{"compound": "monoclinic AlInSc4N6", "space_group": "C2/m", "system": "+2% strain along the [001] axis, no transverse cell relaxation", "method": "PET-OMat-S (machine-learned potential)", "E(ε) − E(0) [meV/atom]": 5.250, "tension-positive uniaxial stress [GPa]": 7.372}
{"compound": "tetragonal TiMoTe4", "space_group": "P4/mmm", "system": "+1.5% biaxial (001) strain at constant perpendicular cell length", "method": "SevenNet-0 (machine-learned potential)", "E(ε) − E(0) [meV/atom]": 7.152, "mean in-plane normal stress in the tension-positive convention [GPa]": 2.876}
{"compound": "trigonal HgCd4S5", "space_group": "P3m1", "system": "ε_[0001] = +1.6%, uniaxial", "method": "PET-OMAD-S (machine-learned potential)", "E(ε) − E(0) [meV/atom]": 1.368, "tension-positive uniaxial stress [GPa]": 1.089}
{"compound": "cubic PbZnEr", "space_group": "F-43m", "system": "+1.5% equibiaxial strain in (001)", "method": "SevenNet-l3i5 (machine-learned potential)", "remark": "not the ground state", "E(ε) − E(0) [meV/atom]": 3.660, "mean in-plane normal stress in the tension-positive convention [GPa]": 1.547}
{"compound": "zinc blende AlAs", "system": "-1.6% equibiaxial strain in (110)", "method": "GFN1-xTB (tight binding)", "E(ε) − E(0) [meV/atom]": 4.152, "mean in-plane normal stress in the tension-positive convention [GPa]": -1.899}
{"compound": "2H-PbI2", "space_group": "P-3m1", "system": "+1.5% equibiaxial strain in (0001)", "method": "rev-vdW-DF2", "E(ε) − E(0) [meV/atom]": 1.467, "mean in-plane normal stress in the tension-positive convention [GPa]": 0.363}
{"compound": "orthorhombic Sn4Cu3Au", "space_group": "Pmma", "system": "+1% equibiaxial strain in (001)", "method": "PET-MAD-S 1.6 (machine-learned potential)", "E(ε) − E(0) [meV/atom]": 1.505, "mean in-plane normal stress in the tension-positive convention [GPa]": 1.203}
{"compound": "rock-salt AgF", "space_group": "Fm-3m", "system": "+2.4% uniaxial strain along [001]", "method": "optB88-vdW", "E(ε) − E(0) [meV/atom]": 1.002, "tension-positive uniaxial stress [GPa]": 0.949}